Computed values

crystal	space group	system	functional	remark	result
Si–O bond cleavage in the silicon oxynitride cluster model Si(OSiH3)2(NH2)-OSiH3 by HF in aqueous solution	-	extra explicit waters: 3, etchant: 1 M, mechanism: associative	LC-ωPBE-D3(BJ)/SMD//B3LYP-D4	this method missed its lab check	Gibbs free energy of the third intermediate (adduct) relative to the separated reactants at 25 °C 7.2 kJ/mol; free energy of the adduct INT4 relative to the isolated reactants at 25 °C 7.8 kJ/mol; product-complex free energy at 25 °C, referenced to the free reactants -23.0 kJ/mol
F-terminated α-Al2O3(0001) (10.2 F/nm²)	-	reaction Al(acac)2* + F* + Hacac(g) → Al(acac)3* + HF(g) at a top Al atom (originally bonded to 3 F and 3 O), rebuilt surface geometry, in-plane cell area 1.37 nm²	RPBE//r2SCAN+rVV10	not checked against measurements; a state may be metastable; crowded by its periodic images; the starting site has a lower form; the surface has many rebuilt forms, and lower ones may exist	reaction energy of the ligand's uptake 1.71 eV
I in place of one Si atom 0.4 Å below the Si-terminated TaSi2(10-12) surface	-	I relaxes off the site	BEEF-vdW on rescaled rev-vdW-DF2 geometries	the same calculation in rev-vdW-DF2 missed its lab check on pure metals	E_f(I_Si) vs. HI(g) − 0.5 H2(g) and solid Si -1.11 eV; segregation energy E_seg with respect to the same type of site at a depth of 4.2 Å (negative if this site is favoured) -5.15 eV
a-In–Ga–Zn–O with cation ratio In:Ga:Zn = 5:1:6	-	O atom (bonded to 2 In and 2 Zn; 3.52 Å from the defect) at an O vacancy (charge 0; the missing O was bonded to 1 In and 3 Zn; nearest metals In at 1.5 Å, Zn at 1.5 Å, Zn at 2.4 Å, Zn at 2.9 Å and In at 3.5 Å)	HSE06 on r2SCAN geometries	such values missed their lab check; a learned potential made the glass; it may ionize in a larger cell	¹⁷O quadrupole coupling C_Q (eQV_zz/h) 3.08 MHz
zinc-blende AlP	F-43m	Ta on Al's site, neutral, 2 unpaired electrons, 1e20 defects/cm³	r2SCAN + T-matrix and Boltzmann transport	this method missed its lab check; leaves out scattering by the defect's spin or reorientation	κ_lat at 300 K with boundary scattering (L = 20 nm) 10.9 W/(m·K); κ_lat at 300 K with boundary scattering (L = 100 nm) 20.3 W/(m·K); κ_lat at 300 K with boundary scattering (L = 1000 nm) 29.0 W/(m·K)
fluorine-terminated bixbyite-type In2O3(111) with a F surface density of 3.4 nm⁻²	-	reaction In(OCH3)3* → In vacancy + In(OCH3)3(g) at a top In atom (originally bonded to 3 O and 3 F), A = 1.78 nm² per surface cell	rev-vdW-DF2//r2SCAN+rVV10	not checked against measurements	desorption energy of the etching product 6.28 eV
otherwise clean Si(001)-2×1, strained by +3.0% in its plane	-	reaction PH2* → PH* + H* (decomposition of an adsorbed fragment; the group's H moves to a surface Si atom that is two bonds from its site, and its P atom bonds to a surface Si atom that is two bonds from its site) at the two atoms of one dimer (Si-PH2 and Si-H), 2.51 nm² cell	transition-state theory on rev-vdW-DF2//r2SCAN+rVV10	r2SCAN+rVV10 missed its lab check on barriers; a bare dimer is flat rather than buckled in some state; a spin crossing wasn't calculated; its electronic state is in doubt; on this stretched face a flat dimer may be lower	log10 k_IS→TS (k in s⁻¹, IS = start of the path) at 400 °C 7.4; log10 k_IS→TS (k in s⁻¹, IS = start of the path) at 600 °C 8.5; log10 k_IS→TS (k in s⁻¹, IS = start of the path) at 800 °C 9.2; log10 k_IS→TS (k in s⁻¹, IS = start of the path) at 1000 °C 9.7
regular Al–O bond near the interface between amorphous InGaZnO4 and amorphous Al2O3 on top of it	-	0.3 Å into the amorphous InGaZnO4 from interface 1, total charge 0, reaction: among the atoms of Al-O + H2, a step that breaks In-O, Zn-O, Zn-O and H-H and forms Zn-O, Zn-H, Zn-O and O-H	DFT-r2SCAN	one path at one site in one model; not checked against measurements	E_FS − E_IS 0.88 eV
MoCpCl2 adsorbed on Mo(110)	-	-	optB88-vdW//rev-vdW-DF2	the same calculation in rev-vdW-DF2 missed its lab check; some starts fell apart, so it may be short-lived	energy of formation from Mo(s), CH4(g), HCl(g) and H2(g) 0.99 eV
wet-chemical oxidation of the germanium–silicon bond in Ge(OH)2F–SiH3 (SiGe cluster model) by aqueous peracetic acid	-	3 additional explicit water molecules, 1 M etchant, stepwise oxidation	ωB97M-V/SMD//B3LYP-D4	this method missed its lab check; a lower path may exist; ωB97M-V's barriers for Ge and SiGe are far above those from measured etch rates	gas-phase electronic term ΔE‡_gas of the Gibbs energy of activation at 25 °C -20.4 kJ/mol; continuum solvation correction ΔΔG_solv to the free-energy barrier at 25 °C 34.1 kJ/mol; ZPE part of the Gibbs barrier (25 °C) 4.9 kJ/mol; thermal enthalpy contribution to the Gibbs free energy of activation at 25 °C -2.9 kJ/mol; activation entropy term −TΔS‡ at 25 °C 59.6 kJ/mol
elementary step RhH(CO)3* + * → Rh(CO)3* + H* on Rh(111)	-	-	harmonic transition-state theory on optB88-vdW//rev-vdW-DF2	the same calculation in rev-vdW-DF2 missed its lab check on barriers	log10 of the forward rate coefficient in s⁻¹ at 200 °C 10.8; log10 of the forward rate coefficient in s⁻¹ at 300 °C 11.2; log10 of the forward rate coefficient in s⁻¹ at 400 °C 11.4; log10 of the reverse rate constant in s⁻¹ at 300 °C, per site at unit coverages 9.0
gallium(III) nitride	-	Fe atom occupying a Ga lattice site (FeGa), charge -1, spin 2, about Cs symmetry, nucleus: Ga with 4 N at 1.90 to 1.96 Å, 3.18 Å from the atom with the most spin, mean of 2 alike	DFT-HSE06	the isotropic part lacks core polarization	isotropic hyperfine parameter a(⁶⁹Ga) 3.89 MHz; ⁶⁹Ga anisotropic hyperfine parameter b (A∥ = a + 2b) 0.49 MHz
bare (001) surface of C54-TiSi2	-	surface Ti atom (bonded to 8 Si, and to Cl and Mo of the adsorbate; 0.1 Å above the adsorbate-free surface's top heavy atom) beside reacted MoO2Cl2 (split into ClMoO2 (on Si and Ti) and Cl (on Ti)), 0.64 nm⁻² coverage	r2SCAN ΔSCF on r2SCAN+rVV10 geometries	its lab check passed, but had no case like this; the thin slab distorts; the surface is metastable, as it has a lower form; other products may be lower	ΔE_B(Ti 2p3/2) relative to the substrate line 0.64 eV; Ti 2p3/2 CLS in the initial-state approximation, relative to the substrate peak 0.91 eV; final-state relaxation term in BE(Ti 2p3/2) − BE(substrate Ti 2p3/2) -0.27 eV
Ge–O bond rupture in GeH3-OH on reaction with HF in aqueous medium	-	extra explicit waters: 3, etchant: 1 M, mechanism: associative	ωB97M-V/SMD//B3LYP-D4	this method missed its lab check	Gibbs free energy of association of the separated reactants into the reactant complex at 25 °C 17.3 kJ/mol; G(first intermediate, adduct) − G(separated reactants) at 25 °C 65.6 kJ/mol; G(INT2, adduct) − G(separated reactants) at 25 °C 6.1 kJ/mol; product-complex free energy at 25 °C, referenced to the free reactants 7.1 kJ/mol
O_i in a-In-Ga-Zn-O (In:Ga:Zn = 3:2:1)	-	E_F at the CBM, referenced to ½O2	DFT-r2SCAN	a learned potential made the glass; not checked against measurements, and a related check on crystals missed	formation energy spread (1σ) over sites at charge 0 0.20 eV; formation energy spread (1σ) over sites at charge -2 0.22 eV
amorphous MoO3, OH coverage 4.1 nm⁻² (native MoOx model)	-	methoxo(methyl)bis(methylcyclopentadienyl)hafnium adsorbed, slab cell with a surface area of 1.46 nm²	HSE06-D3(BJ)//r2SCAN+rVV10	not checked against measurements; a lower, reacted state exists; an electron probably moves on adsorption; one patch of a glass that a learned potential made	adsorption energy of the intact molecule, negative when bound -0.93 eV
zirconium	P6_3/mmc, no. 194	Be solute atom at an Zr lattice site near the I2 SF on (0001)	DFT-r2SCAN	not checked against measurements	segregation energy at the site closest to the fault plane (negative = bound) -0.114 eV; segregation energy at the lowest-energy site near the fault (negative = bound) -0.133 eV
gas-phase dissociation In(NMe3) → In + NMe3	-	-	ωB97M-V//ωB97X-D3(BJ)	not checked against measurements	bond dissociation energy at 0 K 0.33 eV
a-In–Ga–Zn–O with cation ratio In:Ga:Zn = 4:1:1	-	In atom (bonded to 6 O at 2.06 to 2.33 Å) (the lower in coupling of 2 such), melt-quench model no. 4, without defects	HSE06 on r2SCAN geometries	such values missed their lab check, which had only other elements; a learned potential made the glass	¹¹⁵In C_Q -256 MHz
adsorbed cyclo[CCHCHCHCH] on the Si-terminated IrSi(011) surface (axes b < a < c)	-	-	rev-vdW-DF2	this method missed its lab check	ΔE_form (ref. CH4(g) and H2(g)) 5.56 eV
F at the coherent interface of W(001) with TiN(001)	-	1 solute per 0.80 nm², 1:1 surface unit cell match, twist angle 0°, TiN strain 5.9% and 5.9%	DFT-r2SCAN	this method missed its lab check; an idealized interface, with no sites tried inside the TiN; a lower, rearranged form isn't counted; the host has moments that may be an artifact	Rice-Wang embrittlement energy per solute atom, signed negative for embrittlers and positive for cohesion enhancers, solute ending up on the TiN fracture surface -4.84 eV; change in Griffith work of interfacial separation due to the solute, per unit area, solute on the TiN free surface after cleavage -0.97 J/m²
a-SiO2 with a surface OH coverage of 4.1 per nm²	-	bis(tert-butylimido)bis(dimethylamido)molybdenum adsorbed on a full inhibitor layer of (dimethylamino)trimethylsilane (bound by SiMe3(NMe2) + H* → SiC3H9* + C2H7N; 2.8 per nm²), less one molecule per cell,, supercell area 1.45 nm², p_gas = 10 Pa	transition-state theory on rev-vdW-DF2//r2SCAN+rVV10	not checked against measurements; one patch of a glass that a learned potential made; the slab has a lower form; with estimated vibrations	log10 of the equilibrium fractional coverage by the intact molecule at 250 °C, ignoring reactions -10.4
Mo(CO)2* → Mo(CO)* + CO* on hex. MoSi2(10-11) (Si-term.)	-	-	harmonic transition-state theory on rev-vdW-DF2	this method missed its lab check on barriers; the surface itself rearranges; only an estimate, as no saddle converged	log10 of the forward rate coefficient in s⁻¹ at 200 °C 4.6; log10 of the forward rate coefficient in s⁻¹ at 300 °C 6.0; log10 of the forward rate coefficient in s⁻¹ at 400 °C 7.0
the aqueous oxidation of the In-As bond of In(OH)2(H2O)-AsH2 (a cluster model of InAs) by H2O2 with H3O⁺	-	3 further explicit waters, etchant at 1 mol/L, its parts already together, multistep oxidation	ωB97M-V/C-PCM//B3LYP-D4	this method missed its lab check; the vibrations don't confirm a saddle; includes the metal's uptake of water; the metal may hold too few waters	Gibbs free energy of the fourth transition state (In-As bond cleavage) relative to the separated reactants at 25 °C -314.5 kJ/mol
STO	Pm-3m, no. 221	cubic perovskite structure, in tension along [110], other stresses relaxed	DFT-PBEsol	in r2SCAN the structure is unstable, or nearly so, even before it's strained	true stress at 1% tensile strain 2.84 GPa; true stress at 2.5% tensile strain 6.89 GPa; true stress at 5% tensile strain 13.2 GPa; true stress at 7.5% tensile strain 19.0 GPa; true stress at 10% tensile strain 24.3 GPa; true stress at 12.5% tensile strain 29.1 GPa
B1 zirconium mononitride	-	Cl atom occupying a N lattice site (ClN)	RPBE	not checked against measurements	relaxation volume ΔV_rel 12.6 Å3; strain derivative of the formation energy under tensile biaxial strain in the (001) plane -291 meV/%; slope of defect formation energy vs. axial tensile strain, uniaxial stress in the [100] direction -120 meV/%
titanium aluminide	P4/mmm, no. 123	randomly distributed substitutional Ti on Al sites, c = 5.9/100 per lattice site, or 12% relative to Al sites only	LDA on PBEsol geometries	-	DOS at E_F 0.97 states/(eV atom)
gaseous SiH2(NMe2)	-	name: (dimethylamido)dihydridosilicon	binary-encounter-Bethe (BEB) theory on Hartree-Fock orbitals with an ωB97M-V threshold	not checked against measurements	maximum total electron ionization cross section σ_max 11.8 Å²; incident electron energy at maximum ionization cross section 70 eV
Sb-doped polar orthorhombic ZrO2 (Pca2₁) with Sb on 6.25% of cation sites and charge-compensating vacancies on 1.56% of O sites	-	stress-free, one Zr30Sb2O63 SQS, monodomain, 1 = long axis, 3 = polarization direction with fluorite as the nonpolar reference	r2SCAN+rVV10	not checked against measurements	second-order elastic constant C11 345 GPa; second-order elastic constant C22 349 GPa; second-order elastic constant C33 344 GPa; second-order elastic constant C23 115 GPa; second-order elastic constant C13 104 GPa; second-order elastic constant C12 137 GPa
Si0.5Ge0.5(100)-(2×1), with one H on each dimer atom	-	F atom (bonded to Si of the surface; one of 2 alike) of reacted F2 (split into 2 × F (on Si)), coverage 0.82 per nm²	r2SCAN on r2SCAN+rVV10 geometries	one random arrangement of the alloy; other products may be lower	ground-state q_Bader(F) -0.86 e; Bader atomic charge q(F) in the core-hole final state, hole charge counted -0.05 e; Bader electrons gained by the adsorbate upon core-hole creation (overestimates the charge transfer) 0.18
magnesium and tantalum co-doped tetragonal-phase ZrO2 (P42/nmc), at 3.12% and 6.25% of cation sites, respectively	-	stress-free, Zr29Ta2MgO64 SQS supercell, one configuration	r2SCAN+rVV10	-	average Bader charge of Ta 3.01 e; average Bader charge of Zr 2.70 e; average Bader charge of Mg 1.77 e; average Bader charge of O -1.34 e
second intermediate in the aqueous cleavage of the Si-O bond of SiF3-OSi(OSiH3)3 (a cluster model of SiO2) by water	-	3 further explicit waters, in pure water, associative path; at this point: adduct	B3LYP-D4/C-PCM	-	Si–O distance to the leaving group 1.659 Å